ordered HfSe1.5Te0.5 (space group #164), P-3m1 order with 12% unlike pairs; rev-vdW-DF2 (remark: doubtful: it includes the strain energy of another functional's geometry); E_form: -1.28 eV/atom
ordered Sn0.25Ge0.125Si0.625 (space group #8), -2% uniaxial strain along [100]; PBE; mean atomic volume: 24.2 Å3/atom
NiFe (space group #141); PBE; free-carrier plasma energy in the c direction: 6.053 eV; directionally averaged resistivity–mean free path product: 7.700 10⁻¹⁶ Ω m²; basal-plane ρλ: 8.204 10⁻¹⁶ Ω m²; ρλ product along [001]: 6.859 10⁻¹⁶ Ω m²
MnSiO4 (space group #65); PET-OMat-S (machine-learned potential) (remark: not the ground state; without LO-TO splitting); highest-frequency Γ mode without LO–TO splitting: 812 1/cm
ordered PbS0.5Se0.5 (space group #166); PBE (remark: without LO-TO splitting); highest-frequency Γ mode without LO–TO splitting: 182 1/cm
Pd2Co3 (space group #166); EAM (force field); G_H: 61.63 GPa; Hill-averaged Young's modulus: 166.3 GPa; elastic stiffness constant C11: 286.9 GPa; elastic stiffness constant C12: 142.1 GPa; elastic stiffness constant C13: 123.7 GPa; elastic stiffness constant C33: 300.5 GPa
SiO2 (space group P6222), +4.5% shear strain between [11-20] and [1-100]; PBE; mean distance to the closest neighbouring atom: 1.623 Å; shortest Si nearest-neighbour distance: 1.619 Å; distance from silicon to the furthest atom in its first coordination sphere: 1.629 Å
GeSSe (space group #156); MACE-MPA-0+D3(BJ) (machine-learned potential); G_H: 18.82 GPa; Hill-averaged Young's modulus: 49.36 GPa; elastic stiffness constant C11: 127.4 GPa; elastic stiffness constant C12: 53.95 GPa; elastic stiffness constant C13: 13.74 GPa; elastic stiffness constant C33: 44.81 GPa
CuPt-type GaAs0.5Sb0.5; PBE; mean atomic volume: 26.9 Å3/atom
InAlAsSb (space group #25), -1% biaxial strain in the (001) plane; PBE; unit-cell parameter a: 4.301 Å; length of lattice vector b: 4.343 Å; c-axis length: 6.246 Å; volumetric mass density: 4.817 g/cm3; mean distance to the closest neighbouring atom: 2.603 Å; shortest Al nearest-neighbour distance: 2.535 Å
silver selenide (space group #225); PBE; calculated band gap E_g: 0.00 eV; vs lab value: Ag2Se (β, orthorhombic, P212121): band gap = 0.15 eV (bulk)
tungsten phosphide (space group #187); PBE (remark: without LO-TO splitting); highest-frequency Γ mode without LO–TO splitting: 394 1/cm
BaAlGe (space group #187); PET-MAD-S 1.6 (machine-learned potential); bulk elastic modulus: 51 GPa
TaNbCN (space group #156), -1.2% uniaxial strain along [0001]; AM05; N(E) within ~0.2 eV of E_F: 0.507 states/eV per atom; average Fermi velocity: 3.813 10⁵ m/s
ordered Hf0.75Ti0.25N (space group #221); r²SCAN; unit-cell parameter a: 4.459 Å; volumetric mass density: 11.97 g/cm3; mean distance to the closest neighbouring atom: 2.230 Å; shortest Hf nearest-neighbour distance: 2.230 Å; distance from hafnium to the furthest atom in its first coordination sphere: 2.230 Å
Lu2Fe3Si5 (space group #72); PBE (remark: without LO-TO splitting); highest-frequency Γ mode without LO–TO splitting: 439 1/cm
Hg2Cd4Se5Te (space group #156), on the lattice of Hg2Zn4Se5Te; HSE06; calculated lowest direct bandgap: 0.328 eV
Be12Cr (space group I4/mmm); SevenNet-0 (machine-learned potential); elastic stiffness constant C44: 52.53 GPa
ordered SnS1.25Se0.75 (space group #156); PBE+D3(BJ) (remark: doubtful: the gap is so narrow that the bands may be inverted); electron effective mass: 0.33 m_e
Cs2Ge2Cl3Br3 (space group #8), at 1 GPa; r2SCAN+D3(BJ); electron effective mass: 0.13 m_e
La2ReO5 (space group #87), -1.5% uniaxial strain along [110]; PBEsol; strain energy: 1.642 meV atom⁻¹; uniaxial stress (tension positive): -2.188 GPa
VFeP2S6 (space group C2), -1% biaxial strain in the (001) plane; HSE06; net magnetic moment μ: 0.10 μB/atom
Ni4ZnO5 (space group Immm), +1% biaxial strain in the (001) plane; SevenNet-0 (machine-learned potential); strain energy: 1.617 meV atom⁻¹; direction-averaged in-plane stress σ_ip (positive for tension): 2.705 GPa
Be2PI (space group #156); LDA; wavenumber of the lowest-lying optical phonon at the Brillouin zone centre (negative if imaginary): 68.73 1/cm